crystal; case; functional; remark; result
pristine W(110); "reaction Ru(tmm)(CO)3 → Ru(tmm)(CO)2* + CO* (Ru(tmm)(CO)3 = tricarbonyl(trimethylenemethane)ruthenium) at a full inhibitor layer of (dimethylamino)trimethylsilane (bound by SiMe3(NMe2) → SiC5H14N* + ½ H2; 2.0 per nm²), at a gas pressure of 10 Pa, in a 1.48 nm² simulation cell"; transition-state theory on r²SCAN+rVV10; "not checked against measurements; from a constrained structure, not a true saddle; the inhibitors move aside, over an unknown barrier; the rate leaves out the wait in a deeper state, so may be far too fast; the top may be a constrained point on the way into the layer; with estimated vibrations"; "log10(ν / s⁻¹) of the reaction out of the adsorbed state at 250 °C 12.1; log10 of the forward rate constant from the adsorbed state (s⁻¹) at 250 °C -1.7"
gas-phase dissociative ionization e⁻ + HNiPr2 → NHiPr⁺ (rearranged) + iPr + 2 e⁻; parent molecule: diisopropylamine; r²SCAN-D4//ωB97X-D3(BJ); -; thermochemical onset at 0 K 7.91 eV
non-crystalline Si3N4 with 4.3 surface NH2 and 4.3 surface NH per square nanometer; "reaction N-H* + MoO2Cl2 → N-MoO2Cl* + HCl at a full inhibitor layer of CF3C2H4SH (bound by CF3C2H4SH + NH2* → C3H4SF3* + NH3; 3.4 per nm²), less one molecule per cell,, supercell area of 1.16 nm²"; r²SCAN+rVV10; "not checked against measurements; a lower path may exist; its edge-sharing tetrahedra may be unusually reactive; one patch of a glass that a learned potential made; the reference layer relaxed to a lower form; the slab has a lower form"; "transition-state energy relative to the separated reactants 0.20 eV; activation energy from the adsorbed state 1.04 eV"
amorphous HfO2 with 6.7 OH per nm²; "reaction O-H* + HfCp2Me2 → O-Hf(C5H5)Me2* + CpH (HfCp2Me2 = bis(cyclopentadienyl)dimethylhafnium) at a full inhibitor layer of butanethiol (bound by BuSH + OH* → C4H9S* + H2O; 3.3 per nm²), 1.19 nm² cell, gas at 10 Pa"; transition-state theory on rev-vdW-DF2//r²SCAN+rVV10; "not checked against measurements; a surface atom is drawn up, over an unknown barrier; an unconfirmed saddle; one patch of a glass that a learned potential made; with estimated vibrations"; log10 of the forward rate constant from the adsorbed state (s⁻¹) at 250 °C -14.4